DFT results

| formula | symmetry | method | remark | excess enthalpy over a mechanical mixture of I-4m2 CaNiAgSi2 and I-4m2 SrNiAgSi2 [meV/atom] |
|---|---|---|---|---|
| SrCaNi2Ag2Si4 | C222 | LDA (VWN) | doubtful: it includes the strain energy of another functional's geometry | 4.063 |